| compound | case | theory | remark | energy of the heaped or upright form less the flat-lying form [eV] |
|---|---|---|---|---|
| molybdenum cluster (5 atoms) on SiO2 (α-cristobalite, (101) surface, 4.9 NH2 per nm²) | unreacted on the surface | rev-vdW-DF2 | the same calculation in r2SCAN+rVV10 missed its lab check; may include a change of the surface itself; rests on an intact structure that is metastable against reacting with the surface; the surface is metastable, as it has a lower form | -1.50 |
| cluster of 4 Pd atoms on TiN(111) where the next N layer is replaced in full by NH | unreacted on the surface | GGA-PBEsol | the same calculation in r2SCAN+rVV10 missed its lab check; a lower flat form between the capping groups may have been missed; an idealized termination | -1.19 |